{"compound": "YPdBC", "space_group": "P4/nmm", "system": "(100) surface, 9.3 Å film", "method": "hybrid DFT (HSE06)", "vacuum work function [eV]": 3.5}